Within AM05, Zr4Ti2Ge3 in #38 (remark: doubtful: it includes the strain energy of another functional's geometry) is found to have an energy of mixing ΔE_mix (reference states: Zr2Ge and Ti2Ge, both in space group P-62m) of 113.6 meV/atom.
ZrTiGe in #189 was studied in OFR2 (remark: doubtful: it includes the strain energy of another functional's geometry), where its energy of mixing ΔE_mix (reference states: Zr2Ge and Ti2Ge, both in space group P-62m) equals 154.7 meV/atom.